cubic Cu4YLi in F-43m, #216, neutral V_Y defect, 24-site supercell, all Δμ = 0 relative to the elemental phases
functional: PBEsol
formation energy: 2.8 eV

SnSi2Ge3 in Imm2, (010) surface, 6.1 Å film, hydrogen-capped
functional: LDA
remark: doubtful: it includes the strain energy of another functional's geometry
excess energy per unit surface area vs. the bulk and free H2 molecules: 0.085 J/m^2